Simulation summary

According to HSE06, TaRhP(001) (Pnma) (10.7-Å-thick slab) has a density of states within about 0.2 eV of the Fermi energy of 0.581 states/eV per atom. At the r²SCAN+rVV10 level, the (11-20) surface of CrMo2CN2 (P-6m2) (7.0 Å film) shows a surface energy per unit area of 3.08 J m⁻². According to r²SCAN+SOC, silicon substituting for carbon in ZrTiCSe (P6_3mc) (on 1 of 8 sublattice sites) has a substitution energy of 1.94 eV. According to HSE06, HfFe4Ge6 (I-42m) has a computed smallest direct gap of 0.892 eV. At the r2SCAN level, Mg3Ag2Ga9(100) (C2/m) (12.0-Å-thick slab) (remark: doubtful) shows a density of states within about 0.2 eV of the Fermi energy of 0.316 states/eV per atom. According to r2SCAN, LiAgGa2Se4 (I-4) has a lattice constant a of 5.950 Å and a length of lattice vector c of 10.90 Å. At the r²SCAN+SOC level, ScPt3Al2(10-10) (P6_3/mmc) (11.1-Å-thick slab) shows a work function of 4.45 eV. At the SG4 level, a neutral aluminum-on-scandium antisite (site 3 of 3) in Sc3InAl2N6 (Cm) (calculated in a cell of 36 atoms) shows a computed widest DOS gap near the Fermi level EF of 1.358 eV and a computed highest occupied to lowest unoccupied eigenvalue gap of 1.358 eV. According to PET-OMat-S+D3(BJ) (machine-learned potential), a freestanding sheet of InSe2 (C2/m) (3-layer-thick film) has a cleavage energy Ecl of 0.38 J m⁻². According to r2SCAN, a neutral lanthanum vacancy defect in La2Pt3AgSn4 (P-4m2) (calculated in a cell of 30 atoms) has a density of states within about 0.4 eV of the Fermi energy of 0.458 states/eV per atom. At the HSE06 level, silver substituting for tantalum in ditantalum nitride (P-31m) (on 1 of 18 sublattice sites) (remark: doubtful: it includes the strain energy of another functional's geometry) shows a substitution energy of 3.67 eV. According to r²SCAN+SOC, Mg3La3Ir2Au(10-10) (P-62m) (6.5-Å-thick slab) has a density of states within about 0.2 eV of the Fermi energy of 0.639 states/eV per atom.